r²SCAN predicts that a (1 0 0)-oriented surface of CaYSe2F (space group P4/nmm) (d_slab = 7.9 Å) has an electron affinity of 3.7 eV. HISS gives a (1 0 0)-oriented surface of MgSnO2 (space group Ama2) (d_slab = 14.5 Å) an electron affinity of 2.0 eV. GGA-PBEsol predicts that the (001) surface of gamma-CsPbI3 (space group Pnma) (8.8 Å film) has an electron affinity of 3.1 eV. HSE gives the (100) surface of Mg2HfO4 (space group C2/m) (21.1 Å film) an electron affinity of 1.8 eV. r²SCAN gives the (100) surface of AmOCl (space group P4/nmm) (7.9 Å film) an electron affinity of 4.1 eV. r²SCAN predicts that a freestanding sheet of TiHf2S6 (space group P-31m) (1 layer thick) has an electron affinity of 5.5 eV. TASK gives a (1 1 0)-oriented surface of carbon nitride imide (HC2N3) (d_slab = 11.6 Å) an electron affinity of 2.9 eV. HSE gives a (11-20)-oriented surface of potassium chromite (space group P6_3/mmc) (d_slab = 4.6 Å) (remark: not the ground state) an electron affinity of 1.2 eV. HSE predicts that a (1 1 0)-oriented surface of lead hexafluorozirconate (space group Cmme) (d_slab = 15.6 Å) has an electron affinity of 2.8 eV. HSE gives a (1 0 0)-oriented surface of Li3BrI2 (space group Imm2) (d_slab = 10.9 Å) an electron affinity of 1.8 eV. r²SCAN gives a freestanding sheet of RhTeBr an electron affinity of 5.3 eV. HSE gives a (0 0 1)-oriented surface of ordered K0.5Li0.5CuCl2 (space group I222) (d_slab = 12.0 Å) an electron affinity of 2.4 eV. GGA-PBEsol predicts that the (11-20) surface of K5AuP2 (space group R-3m) (13.9 Å film) has an electron affinity of 2.2 eV. r²SCAN gives a sheet of ZrSnS4 an electron affinity of 6.3 eV. HSE gives the (010) surface of Ca2NiWO6 (space group P21/c) (11.0 Å film) an electron affinity of 3.1 eV. HSE gives a (1 0 0)-oriented surface of MgHg2Te3 (space group Cmc2_1) (d_slab = 13.7 Å) an electron affinity of 4.0 eV.